Calculated properties

formula & space group & system & method & remark & result \\
\hline
ordered Cs$_{0.75}$Rb$_{0.25}$MgBi & I4mm & - & PBEsol & - & computed bandgap 0.50 eV \\
ordered Mg$_{0.25}$Cd$_{0.5}$Zn$_{0.25}$Te & Pmm2 & - & HSE12 & - & computed bandgap 2.31 eV \\
TaWCN & Pmn21 & - & r²SCAN & - & calculated density 15.50 g/cm^3; average distance from each atom to its closest neighbor 2.167 angstrom; cell parameter a 2.942 angstrom; lattice parameter b 5.597 angstrom; cell length c 5.085 angstrom; average nearest-neighbor distance at the 6-coordinate W site 2.163 angstrom \\
ordered Mg$_{0.2}$Zn$_{0.8}$Se$_{0.8}$Te$_{0.2}$ & Cm & - & r2SCAN+D3(BJ)-ATM & doubtful & hole effective mass (harmonic mean over directions) 0.345 m0 \\
V$_{4}$GePN$_{2}$ & P-6m2 & - & r²SCAN & - & ρ$_{ph}$(300 K) in the ab plane 38.99 uOhm cm; c-axis resistivity due to electron-phonon scattering at room temperature 65.44 uOhm cm; electron-phonon coupling parameter 0.756; 300 K electron mean free path 2.439 nm \\
GaAl$_{4}$P$_{4}$Bi & R3m & - & PBEsol+D3(BJ) & - & electronic DOS in a window of about ±0.2 eV centered on the Fermi energy 0.093 states/eV per atom \\
ruthenium silicide (Ru$_{2}$Si) & Fm-3m & pressure: 8 GPa & PBEsol & without LO-TO splitting & highest phonon wavenumber at q = 0 (without LO–TO splitting) 427 cm⁻¹ \\
Li2ScBiTe4 & P2/m & - & rev-vdW-DF2 & - & softest optical mode frequency at q = 0 (negative if unstable) 31.33 cm⁻¹ \\